transition-state theory on rev-vdW-DF2//r2SCAN+rVV10 gives H2 adsorbed on amorphous SiO2 with 4.1 OH per nm², carrying the product of Ru(chd)(CO)3 → Ru(chd)(CO)2* + CO (1.45 nm² cell) (remark: not checked against measurements; one patch of a glass that a learned potential made; the precursor's own reaction is doubtful; the slab has a lower form) a log10 of the rate constant of molecular desorption in s⁻¹ (250 °C) of 12.9, a log10 of the rate constant of molecular desorption in s⁻¹ (350 °C) of 12.8 and a log10 of the rate constant of molecular desorption in s⁻¹ (450 °C) of 12.6.